Computed values

Calculations on the reactant complex of the gas-phase protolysis Nb(CH3O)5 + HCOOH → Nb(CH3O)4(HCOO) + CH3OH (singlet) with r²SCAN-D4//ωB97X-D3(BJ) (remark: not checked against measurements) yield an enthalpy at 298 K relative to the separated reactants of -39.8 kJ/mol.
With PBE0-D3(BJ)//ωB97X-D3(BJ), we obtain for the reactant complex of the gas-phase protolysis SiH3N(CH3)2 + CH3C(O)OH → SiH2(N(CH3)2)(OC(CH3)(O)) + H2 (in the singlet electronic state) (remark: not checked against measurements) an enthalpy at 298 K relative to the separated reactants of -39.3 kJ/mol.
Calculations on the reactant complex of the gas-phase abstraction Ru(C2H5)Cp(CO)2 + O → Ru(CH3CH)Cp(CO)2 + OH (triplet) with ωB97M-V//ωB97X-D3(BJ) (remark: not checked against measurements) yield an enthalpy at 298 K relative to the separated reactants of -33.6 kJ/mol.
Calculations on the reactant complex of the gas-phase protolysis Nb(CH3O)5 + HCl → Nb(CH3O)4Cl + CH3OH (singlet) with PBE0-D3(BJ)//ωB97X-D3(BJ) (remark: not checked against measurements) yield an enthalpy at 298 K relative to the separated reactants of -33.3 kJ/mol.
Calculations on the entrance-channel complex of the gas-phase WH2(O)Cl2 + BH3 → WH3(O)Cl + BH2Cl exchange reaction (in the singlet electronic state) with PW6B95-D3(BJ)//ωB97X-D3(BJ) (remark: not checked against measurements) yield an enthalpy at 298 K relative to the separated reactants of -98.0 kJ/mol.
With r²SCAN-D4//ωB97X-D3(BJ), we obtain for the product complex of the gas-phase protolysis Ta(N(CH3)2)5 + HCOOH → Ta(N(CH3)2)4(HCOO) + HN(CH3)2 (singlet) (remark: not checked against measurements) an enthalpy at 298 K relative to the separated reactants of -140.6 kJ/mol.
With PW6B95-D3(BJ)//ωB97X-D3(BJ), we obtain for the reactant complex of the gas-phase abstraction HfF4 + GeH3 → HfF3 + GeH3F (doublet) (remark: not checked against measurements; strong spin-orbit coupling is left out) an enthalpy at 298 K relative to the separated reactants of -15.9 kJ/mol.
Calculations on the post-reaction complex of the gas-phase ligand exchange NbBr5 + Al(N(CH3)2)3 → Nb(N(CH3)2)Br4 + Al(N(CH3)2)2Br (in the singlet electronic state) with PW6B95-D3(BJ)//ωB97X-D3(BJ) (remark: not checked against measurements) yield an enthalpy at 298 K relative to the separated reactants of -145.9 kJ/mol.
With ωB97M-V//ωB97X-D3(BJ), we obtain for the product complex of the gas-phase protolysis Ir(Me-amd)(CO)2 + CH3OH → Ir(CH3O)(CO)2 + HMe-amd (singlet; HMe-amd: N,N'-dimethylacetamidine, Me-amd: N,N'-dimethylacetamidinate) (remark: not checked against measurements) an enthalpy at 298 K relative to the separated reactants of -47.8 kJ/mol.
Calculations on the reactant complex of the gas-phase abstraction Zn(C2H5)2 + NH2 → Zn(CH3CH)(C2H5) + NH3 (doublet) with ωB97M-V//ωB97X-D3(BJ) (remark: not checked against measurements) yield an enthalpy at 298 K relative to the separated reactants of -94.9 kJ/mol.
Calculations on the product complex for the gas-phase protonolysis reaction MoH2Cl2 + H2 → MoH3Cl + HCl (on the triplet surface) with PBE0-D3(BJ)//ωB97X-D3(BJ) (remark: not checked against measurements) yield an enthalpy at 298 K relative to the separated reactants of 97.5 kJ/mol.
With PBE0-D3(BJ)//ωB97X-D3(BJ), we obtain for the pre-reaction complex of the gas-phase protolysis W(OH)3Br2 + H2O → W(OH)4Br + HBr (S = 1/2) (remark: not checked against measurements; strong spin-orbit coupling is left out) an enthalpy at 298 K relative to the separated reactants of -59.9 kJ/mol.
Calculations on the product complex of the gas-phase ligand exchange SiF2(CH3)2 + Al(CH3)3 → SiF(CH3)3 + Al(CH3)2F (singlet) with r²SCAN-D4//ωB97X-D3(BJ) (remark: not checked against measurements) yield an enthalpy at 298 K relative to the separated reactants of -111.2 kJ/mol.
Calculations on the reactant complex of the gas-phase reaction Mo((CH3)3CN)2(N(CH3)2)2 + SiH3OH → Mo((CH3)3CNH)((CH3)3CN)(N(CH3)2)2(OSiH3) (singlet; second reactant: a molecular model of a lone silanol, in its smallest model; surface modeled: silica) with PBE0-D3(BJ)//ωB97X-D3(BJ) (remark: not checked against measurements) yield an enthalpy at 298 K relative to the separated reactants of -38.8 kJ/mol.
With PW6B95-D3(BJ)//ωB97X-D3(BJ), we obtain for the pre-reaction complex of the gas-phase protolysis RuCl4 + H2O2 → Ru(OOH)Cl3 + HCl (in the singlet electronic state) (remark: not checked against measurements; a ground state's spin is unsure) an enthalpy at 298 K relative to the separated reactants of -47.6 kJ/mol.
With ωB97M-V//ωB97X-D3(BJ), we obtain for the entrance-channel complex of the gas-phase SiH3Br + AlH3 → SiH4 + AlH2Br exchange reaction (in the singlet electronic state) (remark: not checked against measurements) an enthalpy at 298 K relative to the separated reactants of -33.4 kJ/mol.